rhombohedral F6 Li2 Pb1 in R3; HSE06 hybrid DFT; calculated largest energy gap near the Fermi level: 5.700 eV; calculated energy separation between the highest filled and lowest empty states: 5.700 eV
Sc3NiAl3Si2 in P-62m, (10-10) surface, 17.0 Å film; DFT-LDA; density of electronic states g(E) within roughly 0.2 eV on either side of the Fermi level: 0.422 states/eV per atom
KFeFCl2 in P4/mmm, O substituting for F, 1 in 6; r²SCAN+rVV10 (remark: doubtful); net spin magnetic moment per cell: 0.000 μ_B; highest spin magnetic moment among all atomic sites: 3.442 μ_B
rhombohedral Br2 Li4 N1 Na1 in R-3m, neutral Na vacancy defect, 32-atom supercell; HISS; calculated largest energy gap near the Fermi level: 3.509 eV; calculated energy separation between the highest filled and lowest empty states: 0.000 eV